Within DFT-HSE06, RuMoCN [#38] is found to have an average DOS within approximately ±0.2 eV of the Fermi level of 0.321 states/eV per atom.
Al₄NAs₂P [#160] was studied in DFT-HSE06, where its bulk modulus equals 92 GPa.
Mn₄S₃Se [#8] (same cell size and shape as Cd₄S₃Se) was studied in DFT-r2SCAN, where its net magnetization equals 2.50 μB per atom.
CaO₃ [#41] was studied in DFT (LDA), where its total (electronic + ionic) dielectric constant equals 10.0.
MgZrIrCo [#216] (+1.5% (110) biaxial strain) was studied in MN15-L, where its average DOS within approximately ±0.2 eV of the Fermi level equals 0.335 states/eV per atom and its average Fermi velocity equals 3.497 10⁵ m/s.
Within r2SCAN+D3(BJ)-ATM, InTaO₄ [#14] (remark: doubtful: it includes the strain energy of another functional's geometry) is found to have a formation energy from the elements of -2.62 eV/atom.
Within MACE-MPA-0 (machine-learned potential), VSi₃C₄ [#8] is found to have a frequency of the lowest Γ-point optical mode (negative values denote imaginary frequencies) of 172.0 cm⁻¹.
Within r2SCAN+D4, ZnMg₃SeTe₂S [#6] is found to have a total (electronic + ionic) dielectric constant of 7.9.
Cs₃ClBr₂ [#164] was studied in PBEsol+SOC, where its CBM effective mass equals 0.37 m_e.
Within DFT-PBEsol, MgZn₄Se₅ [#82] is found to have an average electronic part of the relative permittivity of 6.763, a direction-averaged n(0) of 2.600 and a ne − no of -0.002.
Ca₂N₂H [#15] was studied in r2SCAN+SOC, where its average DOS within approximately ±0.4 eV of the Fermi level equals 0.333 states/eV per atom.
Within DFT-HSE06, Cu2CdSnS2Te2 [C2] is found to have a hole effective mass (harmonic mean over directions) of 0.267 m_e.
La₂InSi [#225] was studied in N12-SX, where its average DOS within approximately ±0.2 eV of the Fermi level equals 0.615 states/eV per atom and its average Fermi velocity equals 5.390 10⁵ m/s.
Within DFT-HSE06, RbBaSb [P63/mmc] is found to have a mean atomic volume of 41.8 Å^3/atom.
Within DFT (LDA), BSeCl [#38] is found to have a computed band-gap energy of 1.65 eV.
Within SevenNet-l3i5 (machine-learned potential), Ca2Pt3Sn [R-3m] is found to have a frequency of the lowest Γ-point optical mode (negative values denote imaginary frequencies) of 43.66 cm⁻¹.
Ta₂NiAl₃ [#194] was studied in DFT-r2SCAN, where its average DOS within approximately ±0.4 eV of the Fermi level equals 0.414 states/eV per atom.
HfTa₂VC₂ [#6] (same cell size and shape as TiTa₂VC₂) was studied in r2SCAN-L, where its average DOS within approximately ±0.2 eV of the Fermi level equals 0.346 states/eV per atom.
LaInTe₂ [#160] was studied in DFT-PBEsol, where its CBM effective mass equals 0.51 m_e.
Within rVV10, NiGa2S4 [C2/m] is found to have a unit cell dimension a of 6.361 angstrom, a lattice parameter b of 3.671 angstrom, a unit-cell edge length c of 12.06 angstrom, a mass per unit volume of 3.847 g cm⁻³, a mean distance to the closest neighbouring atom of 2.304 angstrom and a cell angle beta (conventional cell) of 90.03 °.
Within DFT-PBEsol, MgZn₂SSe₂ [#44] is found to have a frequency of the lowest Γ-point optical mode (negative values denote imaginary frequencies) of 61.45 cm⁻¹, an average κL at 300 K of 11.21 W/(m·K) and a κl,avg (300 K, no isotope scattering) of 11.67 W/(m·K).
LuSc3C2F4 [Cm] was studied in SevenNet-l3i5+D3(BJ) (machine-learned potential), where its mean atomic volume equals 13.1 Å^3/atom.
Within TPSS, TiZrMoIr [#216] is found to have an average DOS within approximately ±0.2 eV of the Fermi level of 0.849 states/eV per atom and an average Fermi velocity of 3.598 10⁵ m/s.
Within DFT-PBEsol, AgHgPSe₄ [#7] is found to have a polycrystalline transverse sound velocity of 1.600 km/s and a Debye temperature from elastic constants of 184.3 K.